Calculated properties

Crystal	System	Theory	Remark	Surface stress σs parallel to the 5.25 Å side of the cell (+ tensile, − compressive) [N/m]	Surface stress σs perpendicular to the 5.25 Å cell vector (negative if compressive) [N/m]	Magnitude of the surface shear stress along the 5.25 Å cell edge [N/m]
a free-standing (110) film of 8 cation layers cut from monoclinic (P21/c) HfO2	with 3 HCl taken up on each face per 38 Å² cell	r2SCAN+rVV10	not checked against measurements	-1.71	-1.93	0.79
unsupported 8-cation-layer (011) slab cleaved from ferroelectric o-Hf0.5Zr0.5O2 (Pca21)	polar axis c, Hf and Zr in alternate planes, with 1 × (O replaced by N on the positive face and H⁺ added on the negative face) per 37 Å² cell	r2SCAN+rVV10	not checked against measurements	-0.25	4.12	0.23